Calculated properties

When tantalum-doped rutile GeO<sub>2</sub> (P42/mnm), 6.25% Ge-site substitution, 2.2×10²¹ cm⁻³ (periodic dopants in the neutral charge state, lattice vectors of the r2SCAN-relaxed undoped host, spin-orbit effects omitted) is calculated with HSE06 on r²SCAN geometries (remark: not checked against measurements), the Ta share of the CB edge is 0.9 % and the conduction band edge spin splitting (minority minus majority) is 0.014 eV.
When C2/m β-Ga<sub>2</sub>O<sub>3</sub> with 8.33% Ta-for-Ga substitution (3.2×10²¹ dopants per cm³) (neutral dopant in a periodic supercell, site coordinated by 6 O, undoped r2SCAN lattice parameters, C<sub>s</sub> site symmetry, without SOC) is calculated with LAK on r²SCAN geometries (remark: not checked against measurements; dopant states pin the Fermi level, so the carrier count is an estimate), the Ta share of the CB edge is 16 % and the conduction band edge spin splitting (minority minus majority) is 0.184 eV.
We ran TASK on r²SCAN geometries on β-Ga2O3 (C2/m) with Ta on 4.17% of the Ga sites (1.6×10²¹ cm⁻³) (periodic array of neutral dopants, site beside 6 O, at the undoped r2SCAN lattice, site symmetry m, no spin-orbit coupling) (remark: not checked against measurements; dopant states pin the Fermi level, so the carrier count is an estimate) and found that its Ta share of the CB edge is 11 % and its conduction band edge spin splitting (minority minus majority) is -0.033 eV.